DFT results

Ga5HO8 [P63mc] by r2SCAN → total magnetic moment per atom 0.00 μ_B/atom